Calculated properties

## TiVO4 (space group I-4m2)
revTPSS results
density of states within about 0.2 eV of the Fermi level: 0.528 states/eV per atom
spin polarisation near the Fermi level: 98.74 %
largest spin moment on one atom: 1.003 μB

## GeSi3C3Sn (space group Cm), +2.25% (001) biaxial strain, out-of-plane dimension fixed
r2SCAN results
density of states within about 0.2 eV of the Fermi level: 0.041 states/eV per atom
mean in-plane stress, positive in tension: 7.395 GPa

## ZrPtAs2Cl2 (space group P2/m), at 6 GPa
r2SCAN+D3(BJ) results
density of states within about 0.2 eV of the Fermi level: 0.315 states/eV per atom

## Cs2AuBiI6 (space group P4/mmm), lattice fixed to that of Cs2AuInI6
r2SCAN results
remark: doubtful
density of states within about 0.2 eV of the Fermi level: 0.144 states/eV per atom